Calculated properties

With HSE06, we obtain for LaCo2Ga2 (space group I4/mmm, no. 139) a bulk elastic modulus of 95 GPa.